First-principles data

At the r2SCAN+U level, trigonal K₃Mg₂MnF₉ [P-3m1, no. 164] shows a minimum magnesium–fluorine bond distance d_min of 1.98 Å, a minimum manganese–fluorine bond distance d_min of 2.10 Å and a minimum potassium–fluorine bond distance d_min of 2.85 Å.

At the DFT-r2SCAN level, hexagonal Zr₄InC₂Bi [P-6m2, no. 187] shows a minimum zirconium–carbon bond distance d_min of 2.32 Å, a minimum zirconium–bismuth bond distance d_min of 3.14 Å and a minimum zirconium–indium bond distance d_min of 3.18 Å.

At the DFT-r2SCAN level, rhombohedral Ca₂Cu₁₅Ga₂ [R-3m, no. 166] shows a minimum Cu–Cu interatomic distance of 2.45 Å, a minimum Ga–Ga interatomic distance of 2.54 Å and a minimum calcium–copper bond distance d_min of 3.01 Å.

At the DFT-r2SCAN level, cubic WMn₄Ir [F-43m, no. 216] shows a minimum Mn–Mn interatomic distance of 2.36 Å, a minimum manganese–iridium bond distance d_min of 2.78 Å and a minimum tungsten–manganese bond distance d_min of 2.79 Å.